DFT results

Within DFT-r2SCAN, rhombohedral KNbTe2 (space group R-3m, no. 166) is found to have a V/N of 30.8 Å³/atom. Rh2SbTe6 (space group Pca21) (no spin) was studied in r2SCAN+rVV10, where its formation energy per atom equals -0.27 eV per atom.